Simulation summary

RPBE//rev-vdW-DF2 predicts that transfer of CH3 from adsorbed Cu(CH3) to the Cu(111) surface, leaving a Cu adatom (remark: this method puts whole depositions too far uphill) has a reaction energy (each species adsorbed separately) of 0.45 eV.

optB88-vdW//r²SCAN+rVV10 gives the reaction [C6H4N3]* + Hf(NMe2)4 → NMe2* + [C6H4N3]Hf(NMe2)3 (Hf(NMe2)4 = tetrakis(dimethylamido)hafnium) at a full inhibitor layer of benzotriazole (bound by benzotriazole + OH* → C6H4N3* + H2O; 2.1 per nm²) on amorphous SiO2 surface with an OH density of 4.1 nm⁻² (1.45 nm² cell) (remark: not checked against measurements; one patch of a glass that a learned potential made; the slab has a lower form) a reaction energy (from the separated reactants to the adsorbed products) of -1.97 eV and a reaction energy (from the separated reactants to the separated products) of -0.34 eV.